DFT results

| crystal | space group | system | functional | result |
|---|---|---|---|---|
| orthorhombic As4Ca2CoNi3 | C222, orthorhombic | Fe-on-Ni substitution (4-fold site), 1 of 9 replaced | r2SCAN | substitutional energy 0.58 eV |
| monoclinic Br2FGeRb | P21/m, monoclinic | In-on-Ge substitution, 1 of 6 replaced | MACE-MPA-0 (machine-learned potential) | substitutional energy 0.32 eV |
| (100)-oriented tetragonal Ga2YZn2 surface | P4/nmm, tetragonal | t_film = 6.1 Å | HSE12s | calculated energy band gap 0.00 eV |
| tetragonal K2Li2SSe | P4mm, tetragonal | P-on-S substitution, 1 of 4 replaced | r2SCAN | net spin magnetic moment per cell 1 Bohr magnetons; largest local magnetic moment (spin contribution) 0.508 Bohr magnetons |